First-principles data

Compound  Space group  Functional  Wire-grid extinction ratio at 248 nm [dB]  Wire-grid transmittance at 248 nm [%]
V2WO8  Pmmn  Meep, on r²SCAN+U with the gap of HSE06  28.9  45